Simulation summary

Calculations on tantalum on the lutetium site in M'-lutetium tantalate (#13) with DD-RSH-CAM yield a double acceptor level (−1/−2) above E_v of 6.14 eV, a double acceptor level (−1/−2) below E_c of 0.81 eV, a triple acceptor level (−2/−3) above E_v of 6.30 eV, a triple acceptor level (−2/−3) below E_c of 0.65 eV, a transition level (−3/−4) above E_v of 6.86 eV and a transition level (−3/−4) below E_c of 0.10 eV.

Calculations on substitutional nitrogen on the oxygen site in Ruddlesden-Popper strontium orthostannate (#139) (Wyckoff 4c, x = 0, y = 0.5, z = 0) with HSE yield a triple donor level (+3/+2) above E_v of 0.80 eV, a triple donor level (+3/+2) below E_c of 3.71 eV, a double donor level (+2/+1) above E_v of 1.62 eV, a double donor level (+2/+1) below E_c of 2.89 eV, a donor level (+1/0) above E_v of 1.70 eV and a donor level (+1/0) below E_c of 2.81 eV.

Calculations on tellurium on the vanadium site in monoclinic ScVTe2O8 (#14) with r2SCAN+rVV10 with HSE06 band edges yield a double acceptor level (−1/−2) above E_v of 2.87 eV and a double acceptor level (−1/−2) below E_c of 1.12 eV.

With r2SCAN with HSE06 band edges, we obtain for Ca on Tb's site in Tb2S3 (Pnma) (site 4c at 0.19 0.25 0.5) (remark: further charges may be stable; 4f levels left out) a transition level (+1/−1) above E_v of 0.24 eV and a transition level (+1/−1) below E_c of 1.08 eV.

Calculations on O vacancy in AuAsO4 (C2/c) (site 8f at 0.18 0.09 0.78) with HSE (remark: further charges may be stable) yield an acceptor level (0/−1) above E_v of 3.16 eV and an acceptor level (0/−1) below E_c of 0.56 eV.

With PBE0, we obtain for the magnesium–nitrogen complex (Mg_Zr–N_O) in monoclinic zirconia (#14) (remark: Mg_Zr–N_O(+5) has rearranged away from the named sites; Mg_Zr–N_O(+5) may not be converged) a transition level (+5/+3) above E_v of 1.48 eV.

Calculations on substitutional molybdenum on the arsenic site in monoclinic Hg2(AsO4)F (#15) with r2SCAN with HSE06 band edges yield a donor level (+1/0) above E_v of 2.18 eV and a donor level (+1/0) below E_c of 0.03 eV.

With DD-RSH-CAM, we obtain for substitutional tin on the indium site in cubic In7GaP8 (#216) (on the 4a site, fractional coordinates 0, 0, 0) a donor level (+1/0) above E_v of 1.46 eV and a donor level (+1/0) below E_c of 0.00 eV.

Calculations on substitutional lithium on the calcium site in cubic SrCa3O4 (#221) with r2SCAN with HSE06 band edges (remark: further charges may be stable) yield an acceptor level (0/−1) above E_v of 0.78 eV and an acceptor level (0/−1) below E_c of 4.25 eV.

With r2SCAN with HSE06 band edges, we obtain for Ga vacancy in ZnGa2S4 (P-42m) (remark: further charges may be stable) a transition level (+1/−1) above E_v of 1.43 eV, a transition level (+1/−1) below E_c of 1.75 eV, a double acceptor level (−1/−2) above E_v of 2.15 eV, a double acceptor level (−1/−2) below E_c of 1.02 eV, a triple acceptor level (−2/−3) above E_v of 2.20 eV and a triple acceptor level (−2/−3) below E_c of 0.98 eV.

With r2SCAN with HSE06 band edges, we obtain for O vacancy in CaAlO(BO3) (Ccc2) (site 8d at 0.15 0.37 0.73) (remark: further charges may be stable; From another starting structure this defect rearranged the whole cell, so a lower form exists, its energies are upper limits, and its levels may be wrong) a transition level (+2/0) above E_v of 3.56 eV and a transition level (+2/0) below E_c of 3.02 eV.

Calculations on substitutional thulium on the calcium site in cubic inverse perovskite Ca3GeO with HSE (remark: 4f levels left out) yield a donor level (+1/0) above E_v of 0.49 eV and a donor level (+1/0) below E_c of 0.00 eV.